DFT results

KCd₄SbP₂ in #166 was studied in r2SCAN+rVV10, where its mean Bader effective charge Q_B of K equals 0.78 e, its mean Bader effective charge Q_B of Cd equals 0.50 e, its mean Bader effective charge Q_B of Sb equals -0.75 e and its mean Bader effective charge Q_B of P equals -1.02 e.

MgAuZn₃ in #11 was studied in r2SCAN, where its CIE L* equals 91, its redness (a*) equals -1, its CIE b* equals 3 and its C* (CIELAB color) equals 4.

Within r2SCAN+U, Ca₂CrWO₆ in #2 is found to have an elastic stiffness C45 of 2.3 GPa, an elastic stiffness C46 of 3.1 GPa and an elastic stiffness C56 of -5.3 GPa.

Within r2SCAN, ditantalum silicide in #140 is found to have an average interband contribution to Im(ε) in the 800–2500 nm range of 32.